orthorhombic InAlS2Se (space group Cmc21, no. 36), ultrathin sheet, 1 layer thick / r2SCAN+D3(BJ) / energy of cleavage: 0.3 J m⁻²
monoclinic NbSe2I2 (space group C2/m, no. 12), ultrathin sheet, number of layers: 2 / PET-OMAD-S+D3(BJ) (machine-learned potential) / energy of cleavage: 0.5 J m⁻²
rhombohedral Zn2In2S5 (space group R3m, no. 160), ultrathin sheet, number of layers: 2 / PET-OMAD-S+D3(BJ) (machine-learned potential) / energy of cleavage: 1.0 J m⁻²
monoclinic TaPtSe3Te (space group Cm, no. 8), ultrathin sheet, 1 layer thick / rVV10 / energy of cleavage: 0.5 J m⁻²
HfZrTi2Se8 (space group C2/m), sheet, 1 layer / rVV10 / energy of cleavage: 0.4 J m⁻²
LaH2Cl (space group R-3m), sheet, 1 layer / r2SCAN+D3(BJ) / energy of cleavage: 0.2 J m⁻²
monoclinic TiMo2S3Se3 (space group Cm, no. 8), ultrathin sheet, number of layers: 2 / HSE06+D3 / energy of cleavage: 0.4 J m⁻²
monoclinic MgV2O2F8 (space group C2/m, no. 12), ultrathin sheet, 1 layer thick / r2SCAN+D3(BJ) / energy of cleavage: 0.2 J m⁻²
monoclinic Bi2Sb4STe8 (space group Cm, no. 8), ultrathin sheet, 1 layer thick / r2SCAN+rVV10 / energy of cleavage: 0.3 J m⁻²
monoclinic SnZnS2 (space group Cm, no. 8), ultrathin sheet, 1 layer thick / rVV10 / energy of cleavage: 0.5 J m⁻²
rhombohedral As2SSe2 (space group R-3m, no. 166), ultrathin sheet, number of layers: 3 / PBEsol+D3(BJ) / energy of cleavage: 0.7 J m⁻²
monoclinic BaSbSe2F (space group P21/c, no. 14), ultrathin sheet, 1 layer thick / HSE06+D3 / energy of cleavage: 0.2 J m⁻²
monoclinic Hf4TiSSe9 (space group Cm, no. 8), ultrathin sheet, number of layers: 2 / vdW-DF3-opt1 (remark: doubtful: differences from other cells or methods may come from unequal k-meshes, smearings or other settings) / energy of cleavage: 0.3 J m⁻²
monoclinic CaOCl (space group C2/m, no. 12), ultrathin sheet, number of layers: 3 / vdW-DF-C09 / energy of cleavage: 0.4 J m⁻²
monoclinic HfSn3S5Se3 (space group Pm, no. 6), ultrathin sheet, 1 layer thick / rVV10 / energy of cleavage: 0.3 J m⁻²
TlAu3O6 (space group C2/m), sheet, 2 layers / SevenNet-0+D3(BJ) (machine-learned potential) / energy of cleavage: 0.6 J m⁻²